Simulation summary

Q: What does r2SCAN+rVV10 give for InHg2Cl (Cmcm, no. 63) (remark: has imaginary modes)?
A: The softest phonon mode frequency (negative if unstable) is -35 cm⁻¹ and the largest phonon frequency in the Brillouin zone is 144 cm⁻¹.

Task: estimate the r2SCAN result for LuYO3 (Pnma) (remark: has imaginary modes).
Answer: softest phonon mode frequency (negative if unstable) -63 cm⁻¹ and largest phonon frequency in the Brillouin zone 657 cm⁻¹

Q: What does r2SCAN give for δ3-MoN (remark: has imaginary modes)?
A: The softest phonon mode frequency (negative if unstable) is -106 cm⁻¹ and the largest phonon frequency in the Brillouin zone is 646 cm⁻¹.

Q: What does r2SCAN+rVV10 give for anti-Ruddlesden-Popper Ba4Sb2O (remark: has imaginary modes)?
A: The softest phonon mode frequency (negative if unstable) is -81 cm⁻¹, the largest phonon frequency in the Brillouin zone is 362 cm⁻¹ and the highest LO phonon frequency at Γ is 260 cm⁻¹.

Q: What does r2SCAN+U give for WTiO4 (Cmmm, no. 65) (remark: has imaginary modes)?
A: The softest phonon mode frequency (negative if unstable) is -531 cm⁻¹ and the largest phonon frequency in the Brillouin zone is 792 cm⁻¹.

Q: What does r2SCAN+U give for La2Mo2O7 (Pnnm) (remark: has imaginary modes)?
A: The softest phonon mode frequency (negative if unstable) is -37 cm⁻¹, the largest phonon frequency in the Brillouin zone is 866 cm⁻¹ and the highest LO phonon frequency at Γ is 791 cm⁻¹.

Q: What does r2SCAN+rVV10 give for Pb5CaBr12 (C2/m, no. 12) (remark: has imaginary modes)?
A: The softest phonon mode frequency (negative if unstable) is -18 cm⁻¹, the largest phonon frequency in the Brillouin zone is 212 cm⁻¹ and the highest LO phonon frequency at Γ is 209 cm⁻¹.

Q: What does r2SCAN+rVV10 give for Mo2WS6 (P-6m2, no. 187) (remark: has imaginary modes)?
A: The softest phonon mode frequency (negative if unstable) is -12 cm⁻¹ and the largest phonon frequency in the Brillouin zone is 473 cm⁻¹.

Task: estimate the r2SCAN result for Ta3TiN4 (Pm-3m, no. 221) (remark: has imaginary modes).
Answer: softest phonon mode frequency (negative if unstable) -203 cm⁻¹ and largest phonon frequency in the Brillouin zone 629 cm⁻¹

Q: What does r2SCAN+U give for V4Mn3GdO12 (R-3, no. 148) (remark: has imaginary modes)?
A: The softest phonon mode frequency (negative if unstable) is -355 cm⁻¹.

Task: estimate the r2SCAN result for MgCa3O4 (Pmmm, no. 47) (remark: has imaginary modes).
Answer: softest phonon mode frequency (negative if unstable) -104 cm⁻¹, largest phonon frequency in the Brillouin zone 614 cm⁻¹ and highest LO phonon frequency at Γ 614 cm⁻¹

Q: What does r2SCAN give for La3Ru4Sn13 (Pm-3n) (remark: has imaginary modes)?
A: The softest phonon mode frequency (negative if unstable) is -29 cm⁻¹ and the largest phonon frequency in the Brillouin zone is 227 cm⁻¹.

Task: estimate the r2SCAN result for CdBF5 (C2/c, no. 15) (remark: has imaginary modes).
Answer: softest phonon mode frequency (negative if unstable) -21 cm⁻¹, largest phonon frequency in the Brillouin zone 1160 cm⁻¹ and highest LO phonon frequency at Γ 1160 cm⁻¹

Task: estimate the r2SCAN+rVV10 result for SbSeO3F (P21/m, no. 11) (remark: has imaginary modes).
Answer: softest phonon mode frequency (negative if unstable) -67 cm⁻¹, largest phonon frequency in the Brillouin zone 860 cm⁻¹ and highest LO phonon frequency at Γ 860 cm⁻¹

Q: What does r2SCAN give for BiLaO3 (P21/c, no. 14) (remark: has imaginary modes)?
A: The softest phonon mode frequency (negative if unstable) is -20 cm⁻¹, the largest phonon frequency in the Brillouin zone is 572 cm⁻¹ and the highest LO phonon frequency at Γ is 572 cm⁻¹.

Task: estimate the r2SCAN result for Sn4Pd3Sr2Ge (P-4m2, no. 115) (remark: has imaginary modes).
Answer: softest phonon mode frequency (negative if unstable) -59 cm⁻¹ and largest phonon frequency in the Brillouin zone 194 cm⁻¹

Task: estimate the r2SCAN result for gamma-SnCu3 (Fm-3m, no. 225) (remark: has imaginary modes).
Answer: softest phonon mode frequency (negative if unstable) -56 cm⁻¹ and largest phonon frequency in the Brillouin zone 207 cm⁻¹

Task: estimate the r2SCAN result for TiO5S (C2/c, no. 15) (remark: has imaginary modes).
Answer: softest phonon mode frequency (negative if unstable) -38 cm⁻¹, largest phonon frequency in the Brillouin zone 1326 cm⁻¹ and highest LO phonon frequency at Γ 1326 cm⁻¹

Task: estimate the r2SCAN result for WO3 (Cmcm, no. 63) (remark: has imaginary modes).
Answer: softest phonon mode frequency (negative if unstable) -56 cm⁻¹, largest phonon frequency in the Brillouin zone 1088 cm⁻¹ and highest LO phonon frequency at Γ 1013 cm⁻¹

Task: estimate the r2SCAN+rVV10 result for Cs2H4TeO6 (C2/c, no. 15) (remark: has imaginary modes).
Answer: softest phonon mode frequency (negative if unstable) -34 cm⁻¹ and largest phonon frequency in the Brillouin zone 3225 cm⁻¹

Q: What does r2SCAN+U give for ZnV2O4 (Cm) (remark: has imaginary modes)?
A: The softest phonon mode frequency (negative if unstable) is -64 cm⁻¹, the largest phonon frequency in the Brillouin zone is 701 cm⁻¹ and the highest LO phonon frequency at Γ is 697 cm⁻¹.

Q: What does r2SCAN+U give for VBa2O4 (Pnma, no. 62) (remark: has imaginary modes)?
A: The softest phonon mode frequency (negative if unstable) is -34 cm⁻¹, the largest phonon frequency in the Brillouin zone is 791 cm⁻¹ and the highest LO phonon frequency at Γ is 791 cm⁻¹.

Q: What does r2SCAN give for NbCsB2O6 (Pmn21, no. 31) (remark: has imaginary modes)?
A: The softest phonon mode frequency (negative if unstable) is -20 cm⁻¹, the largest phonon frequency in the Brillouin zone is 1523 cm⁻¹ and the highest LO phonon frequency at Γ is 1523 cm⁻¹.

Task: estimate the r2SCAN result for TiHfO4 (I-4m2, no. 119) (remark: has imaginary modes).
Answer: softest phonon mode frequency (negative if unstable) -131 cm⁻¹, largest phonon frequency in the Brillouin zone 858 cm⁻¹ and highest LO phonon frequency at Γ 813 cm⁻¹